First-principles data

Q: What does r²SCAN+rVV10 give for the reaction Al-O + HF → Al-F + H-O of one molecule with one Al-O bond in vitreous HfAl₂O₅ (arithmetic mean across 3 typical bonds) (remark: this method missed its lab check on reaction energies; a learned potential made the glass; the search is unsure in glasses with a metal; many such bonds gave no path; at some sites the attacked bond doesn't fully break)?
A: The overall reaction energy from the free gas molecule and guest-free glass to the product (negative if downhill) is -0.35 eV.

Task: estimate the RPBE//rev-vdW-DF2 result for the reaction SiCl2F2* → SiClF2* + Cl* on Si-terminated tetragonal WSi2(112) (remark: not checked against measurements).
Answer: ΔE of reaction with adsorbates at infinite separation -1.29 eV